M′-NdTaO4, (010)-oriented surface
functional: r2SCAN meta-GGA
energy change upon H2O adsorption on a metal or metalloid ion: -1.04 eV
energy change upon NH3 adsorption on a metal or metalloid ion: -0.98 eV
adsorption energy difference (H2O minus NH3) at a metal or metalloid cation site: -0.06 eV

Hg8Cd7NiO16 in #12, (20-1)-oriented surface
functional: r2SCAN meta-GGA
E_surf: 0.44 J m⁻²

AgMn6(P3O10)(P2O7)2 in P21/m
functional: r2SCAN+U
computed band-gap energy: 2.56 eV

Mg8GaSb7F40 in #1
functional: r2SCAN meta-GGA
ρ_calc: 4.12 g/cm3
energy relative to competing phases: 49 meV per atom
E_coh per atom: 4.28 eV per atom

Sr4NiZn3 in Pmm2
functional: DFT (PBEsol)
enthalpy of formation: -0.13 eV per atom

K2NaInAs2 in #72
functional: r2SCAN+rVV10
elongation of the Wulff shape: 1.03
particle flatness (Wulff model): 1.86
fraction of the Wulff shape covered by the predominant {hkl} family: 50 %
average surface energy of the equilibrium crystal shape: 0.40 J m⁻²
E_form (5 nm NP): -0.554 eV per atom
degree of sphericity of the equilibrium crystal habit: 0.864

BeGeAsP in #9, (221)-oriented surface
functional: r2SCAN meta-GGA
E_surf: 1.08 J m⁻²

ZnHfN2 in #33
functional: r2SCAN+rVV10
ρ_calc: 8.49 g/cm3
energy relative to competing phases: 83 meV per atom
E_coh per atom: 5.65 eV per atom

TaNb4Se2S2 in #12
functional: r2SCAN+rVV10
ρ_calc: 8.02 g/cm3
energy relative to competing phases: 31 meV per atom
E_coh per atom: 6.13 eV per atom
electronic density of states at the Fermi level N(EF): 0.44 per eV per atom

CdGaBO4 in I-4, (101) surface
functional: r2SCAN meta-GGA
remark: may be polar
E_surf: 1.29 J m⁻²

Sr16ZnCr7Sb8O48 in #87
functional: r2SCAN+U
ρ_calc: 6.05 g/cm3
energy relative to competing phases: 6 meV per atom
electronic density of states at the Fermi level N(EF): 0.18 per eV per atom

Sr2Ti6O11N2 in #8
functional: r2SCAN meta-GGA
ρ_calc: 4.25 g/cm3
energy relative to competing phases: 38 meV per atom
E_coh per atom: 6.53 eV per atom